Computed values

DFT (PBE) gives neutral V(B) (8-fold site) in orthorhombic LaB₄C₂ in Amm2, #38 (28-atom supercell, elemental reference states) a formation enthalpy of 0.42 eV. PBE+D3(BJ) gives neutral V(W) (site 2 of 2) in trigonal TaW₂MoS₈ in P3m1, #156 (36-atom supercell, elemental reference states) a formation enthalpy of 6.01 eV. SevenNet-l3i5 (machine-learned potential) gives a neutral W interstitial in Nb2WMoSe8 in Pmm2 (24-atom cell, from the pure elements) (remark: doubtful: it includes the strain energy of another functional's geometry) a formation enthalpy of 1.53 eV. DFT (r2SCAN) predicts that neutral V(Si) (site 1 of 2) in monoclinic ordered Sn₀.₂Si₀.₃Ge₀.₅ in Cm, #8 (30-atom supercell, elemental reference states) (remark: doubtful) has a formation enthalpy of 2.50 eV. DFT-LDA gives neutral V(S) in 2H-molybdenum disulfide in P6₃/mmc, #194 (biaxially strained by +1.5% in the (0001) plane, supercell of 24 atoms, sulfur-rich) (remark: doubtful: it includes the strain energy of another functional's geometry) a formation enthalpy of 3.71 eV. DFT-LDA predicts that neutral V(Si) in trigonal ordered Ge₀.₇₅Si₀.₂₅ in P3m1, #156 (36-atom supercell, Ge-rich conditions) (remark: doubtful: it includes the strain energy of another functional's geometry) has a formation enthalpy of 2.41 eV. DFT (PBEsol) predicts that neutral V(Co) in trigonal NiCo₂Si₆ in P3̄m1, #164 (36-atom supercell, elemental reference states) has a formation enthalpy of 2.76 eV. DFT-LDA predicts that neutral V(Ti) in monoclinic ordered Zr₀.₅Ti₀.₅Si in P2₁/m, #11 (32-atom supercell, elemental reference states) (remark: doubtful: it includes the strain energy of another functional's geometry) has a formation enthalpy of 3.61 eV. PET-OMat-S+D3(BJ) (machine-learned potential) gives a neutral As vacancy (site 1 of 4) in Ga5PAs4 in Cm (30-atom cell, from the pure elements) a formation enthalpy of 2.93 eV. DFT (PBEsol) gives neutral As(Sb) (site 1 of 2) in monoclinic Ga₅PAs₂Sb₂ in Cm, #8 (30-atom supercell, elemental reference states) a formation enthalpy of -0.54 eV. r²SCAN+rVV10 predicts that neutral Fᵢ in rhombohedral ZnCdGaAl₃O₈ in R3m, #160 (28-atom supercell, elemental reference states) (remark: doubtful: it includes the strain energy of another functional's geometry) has a formation enthalpy of 1.17 eV. DFT (PBE) gives neutral Nᵢ in α-gallium nitride (36-atom supercell, N-rich conditions) a formation enthalpy of 4.67 eV. DFT-LDA predicts that neutral V(N) (site 3 of 4) in α-germanium nitride (28-atom supercell, N-rich conditions) (remark: doubtful: it includes the strain energy of another functional's geometry) has a formation enthalpy of 3.46 eV. DFT (r2SCAN) gives a neutral Sn vacancy in SnSi3Ge4 in P-43m (32-atom cell, from the pure elements) a formation enthalpy of 2.90 eV. DFT (PBE) gives neutral Wᵢ in tetragonal WCoSi₄ in P4/mmm, #123 (24-atom supercell, elemental reference states) (remark: doubtful: it includes the strain energy of another functional's geometry) a formation enthalpy of 1.18 eV. DFT (PBE) gives a neutral Hf vacancy in Ti3HfCN3 in P4/mmm (32-atom cell, from the pure elements) a formation enthalpy of 4.98 eV. DFT (PBE) gives neutral Se(S) in orthorhombic ordered GeS₀.₅Se₀.₅ in Pmn2₁, #31 (32-atom supercell, elemental reference states) (remark: doubtful: it includes the strain energy of another functional's geometry) a formation enthalpy of 0.14 eV. MACE-MPA-0 (machine-learned potential) gives neutral Asᵢ in tetragonal Ca₂AsH in P4/mmm, #123 (32-atom supercell, elemental reference states) a formation enthalpy of 1.02 eV. PBE+D3(BJ) gives neutral V(Ti) in hexagonal TiMoSe₄ in P6̄m2, #187 (24-atom supercell, elemental reference states) a formation enthalpy of 4.71 eV. MACE-MPA-0 (machine-learned potential) predicts that neutral V(Ga) (6-fold site) in triclinic GaAlO₃ in P1, #1 (30-atom supercell, elemental reference states) has a formation enthalpy of 9.64 eV. DFT-LDA gives a neutral O vacancy (site 1 of 4) in HfTiO4 in P21 (24-atom cell, from the pure elements) (remark: doubtful: it includes the strain energy of another functional's geometry) a formation enthalpy of 6.55 eV. SevenNet-l3i5 (machine-learned potential) gives neutral Al(As) (next to 1 Al and 3 Ga) in monoclinic Ga₂AlAs₃ in P2₁, #4 (24-atom supercell, elemental reference states) a formation enthalpy of 2.09 eV. PET-OMAD-S (machine-learned potential) predicts that neutral V(Se) (site 4 of 7) in monoclinic W₂Mo₂SSe₇ in Pm, #6 (24-atom supercell, elemental reference states) (remark: doubtful: it includes the strain energy of another functional's geometry) has a formation enthalpy of 3.15 eV. DFT (PBEsol) predicts that neutral V(O) in tetragonal rutile tin dioxide (24-atom supercell, O-rich conditions) (remark: doubtful: it includes the strain energy of another functional's geometry) has a formation enthalpy of 4.18 eV.